K₆CdAs₂Se (R3̄m, no. 166) / DD-RSH-CAM with spin-orbit coupling / computed lowest direct band-to-band transition energy minus band gap in DD-RSH-CAM: 0.01 eV
ScInAl₂O₆ (R3, no. 146) / DD-RSH-CAM with spin-orbit coupling / computed lowest direct band-to-band transition energy minus band gap in DD-RSH-CAM: 0.09 eV
MgBeTe₂ (I4̄2d, no. 122) / DD-RSH-CAM with spin-orbit coupling / computed lowest direct band-to-band transition energy minus band gap in DD-RSH-CAM: 0.00 eV
NaGaSe₂ (I4̄2d, no. 122) / DD-RSH-CAM with spin-orbit coupling / computed lowest direct band-to-band transition energy minus band gap in DD-RSH-CAM: 0.00 eV
orthorhombic magnesium silicon nitride (Pna2₁, no. 33) / DD-RSH-CAM / computed lowest direct band-to-band transition energy minus band gap in DD-RSH-CAM: 0.47 eV
CaBi₂S₄ (R3̄m, no. 166) / DD-RSH-CAM with spin-orbit coupling / computed lowest direct band-to-band transition energy minus band gap in DD-RSH-CAM: 0.00 eV
SiTeS (P2₁/c, no. 14) / DD-RSH-CAM with spin-orbit coupling / computed lowest direct band-to-band transition energy minus band gap in DD-RSH-CAM: 0.11 eV
SrLaAlTiO₆ (R3, no. 146) / DD-RSH-CAM with spin-orbit coupling / computed lowest direct band-to-band transition energy minus band gap in DD-RSH-CAM: 0.03 eV
IrAsTe (P213) / DD-RSH-CAM with spin-orbit coupling / computed lowest direct band-to-band transition energy minus band gap in DD-RSH-CAM: 0.56 eV
sphalerite-type cadmium(II) selenide / DD-RSH-CAM with spin-orbit coupling / computed lowest direct band-to-band transition energy minus band gap in DD-RSH-CAM: 0.00 eV
CuGaTeS (I212121) / DD-RSH-CAM with spin-orbit coupling / computed lowest direct band-to-band transition energy minus band gap in DD-RSH-CAM: 0.00 eV
MgGa₂GeN₄ (P4̄2m, no. 111) / DD-RSH-CAM with spin-orbit coupling / computed lowest direct band-to-band transition energy minus band gap in DD-RSH-CAM: 0.00 eV
lead aluminate (Cm, no. 8) / DD-RSH-CAM with spin-orbit coupling / computed lowest direct band-to-band transition energy minus band gap in DD-RSH-CAM: 0.19 eV
rhombohedral thulium(III) carbodiimide / DD-RSH-CAM (remark: 4f levels left out) / computed lowest direct band-to-band transition energy minus band gap in DD-RSH-CAM: 0.10 eV
DyTm3O6 (R3) / DD-RSH-CAM (remark: 4f levels left out) / computed lowest direct band-to-band transition energy minus band gap in DD-RSH-CAM: 0.10 eV
MgHfN₂ (I4₁/amd, no. 141) / DD-RSH-CAM with spin-orbit coupling / computed lowest direct band-to-band transition energy minus band gap in DD-RSH-CAM: 0.00 eV